Calculated properties

According to HSE06, RuIrGaGe$_2$ (#116) has a computed least direct gap of 0.36 eV.
At the DD-RSH-CAM with spin-orbit coupling level, yttrium orthoaluminate (#62) shows a computed band gap of 8.83 eV.